TiAs2 (I4/mcm), (110) surface / r²SCAN / surface energy 1.21 J/m²
BaAlGeN₃ (#4) / HSE / volume 13.6 Å³ per atom
Fe₄Sb₂O₉ (#55), (100) surface, slab: large / the study of adsorption in HSE06 (starting from r2SCAN's structures) / adsorption energy of H by HSE06 -0.89 eV
Ni₇Pt (#166) / r²SCAN (remark: the magnetic order is undecided) / net magnetic moment 0.00 μB per atom